gold aluminum oxide (AuAlO2) (Pna2_1, No. 33); r2SCAN+rVV10; mean atomic volume: 13.6 Å³/atom
(010)-oriented Os8Al4Ge3Si6 surface (Cc, No. 9); DFT-PBEsol; workfunction: 4.73 eV
Li-Pt-Ga compound LiPtGa (P-3m1, No. 164); DFT-PBEsol; mass per unit volume: 10.88 g/cc; formation energy ΔEcp relative to the most competing phases: -15 meV/atom; total density of states (TDOS) at EF: 0.29 per eV per atom
Nd4Zn12PbSnGe4 (Pm, No. 6); DFT (r2SCAN); enthalpy of formation: -0.41 eV atom⁻¹